Computed values

gas-phase exchange reaction Sb(N(CH3)2)3 + SiH2Cl2 → Sb(N(CH3)2)2Cl + SiH2ClN(CH3)2 by ωB97X-D3(BJ) => d(Sb–Cl) of the new bond in the first product 2.39 Å, MBO(Sb–Cl) for the new bond in the first product 0.91, q_Hirshfeld(Sb) in product 1 0.47 e, length of the new silicon–nitrogen bond in the second reaction product 1.70 Å, BO_Mayer(Si–N) of the new bond in product 2 1.21, Hirshfeld charge on Si in the second product 0.36 e